Computed values

In2Ga3AuAs6 (#156) was studied in PBE+D3(BJ) (remark: doubtful: it includes the strain energy of another functional's geometry), where its formation energy equals -0.10 eV per atom. Within r2SCAN+rVV10, ordered MoS0.25Se1.75 (#156) (remark: doubtful: it includes the strain energy of another functional's geometry) is found to have a formation energy of -0.78 eV per atom. Hf5NbC3N3 (#156) was studied in r²SCAN (remark: doubtful: it includes the strain energy of another functional's geometry), where its formation energy equals -1.54 eV per atom. Within GGA-PBEsol, Pd3Ni3In2Sb2 (#25) is found to have a formation energy of -0.25 eV per atom. TiIrAl2 (#139) was studied in DFT-LDA (remark: doubtful: it includes the strain energy of another functional's geometry), where its formation energy equals -0.63 eV per atom. Within DFT-LDA, WMo2CrN4 (#164) is found to have a formation energy of -0.79 eV per atom. C2Si3O10 (#5) was studied in MACE-MPA-0 (machine-learned potential), where its formation energy equals -2.13 eV per atom. InGa2SbBi2 (P3m1) was studied in AM05 (remark: doubtful: it includes the strain energy of another functional's geometry), where its formation energy equals -0.01 eV per atom. Li2Co3SbO8 (#166) was studied in WC (remark: doubtful: it includes the strain energy of another functional's geometry), where its formation energy equals -1.44 eV per atom. Within PET-OMat-S (machine-learned potential), FeMn2Ni (#123) (remark: not the ground state) is found to have a formation energy of 0.00 eV per atom. ordered Ba0.5Sr0.5RuO3 (#44) was studied in revPBE, where its formation energy equals -1.74 eV per atom. Within WC, Sr2Hg4CdIn (R-3m) (remark: doubtful: it includes the strain energy of another functional's geometry) is found to have a formation energy of -0.46 eV per atom. Cu2GaBS4 (#82) was studied in GGA-PBEsol, where its formation energy equals -0.52 eV per atom. Within PBEsol+D3, ordered Ga0.75Al0.25P (#115) is found to have a formation energy of -0.44 eV per atom. GePb2 (#119) was studied in r2SCAN+rVV10, where its formation energy equals 0.27 eV per atom. Within r²SCAN, SnTiSe4 (#82) is found to have a formation energy of -0.71 eV per atom. Within PBE+U, K2FeTe2O6 (#12) is found to have a formation energy of -1.70 eV per atom. ordered GaP0.2As0.4Sb0.4 (#160) was studied in GGA-PBEsol, where its formation energy equals -0.21 eV per atom. RuPt2NiSi2 (R-3m) was studied in GGA-PBE (remark: doubtful: it includes the strain energy of another functional's geometry), where its formation energy equals -0.06 eV per atom. Hf3WGe3Si5 (P2) was studied in GGA-PBEsol (remark: doubtful: it includes the strain energy of another functional's geometry), where its formation energy equals -0.46 eV per atom. Ga4TeSe2S (P3m1) (P3m1 order with 0% unlike pairs) was studied in MACE-MPA-0+D3(BJ) (machine-learned potential), where its formation energy equals -0.53 eV per atom. Within AM05, Al3As2Sb (#119) is found to have a formation energy of -0.26 eV per atom. Within PBE+SOC, HfSiC2 (R3m) (remark: doubtful: it includes the strain energy of another functional's geometry) is found to have a formation energy of -0.06 eV per atom. ZrPtP2Cl2 (#6) was studied in SevenNet-l3i5+D3(BJ) (machine-learned potential) (remark: doubtful: it relaxed to a cell whose proportions differ from the given one's by over 8%), where its formation energy equals -0.93 eV per atom.